Simulation summary

ordered Ba2.5Sr2.5Mg (C2/m), substitutional Sc impurity at the Sr site (ScSr) (13-fold site), 1 in 15
functional: PET-MAD-S 1.6 (machine-learned potential)
substitution energy E_sub: 1.28 eV

Sb2Se3 (P21/m), P substituting for Se (site 3 of 3), 1 in 24
functional: r2SCAN
remark: doubtful: the cells may differ in a second way, such as a distortion that only some of them made, so their differences needn't come from the stated change
substitution energy E_sub: 1.16 eV

ScRhTe (F-43m), Pd substituting for Rh, 1 in 8
functional: MACE-MPA-0 (machine-learned potential)
substitution energy E_sub: 0.38 eV

yttrium scandium selenide YScSe2 (R-3m), substitutional Cl impurity at the Se site (ClSe), 1 in 14
functional: OFR2
remark: doubtful: it includes the strain energy of another functional's geometry
substitution energy E_sub: 1.10 eV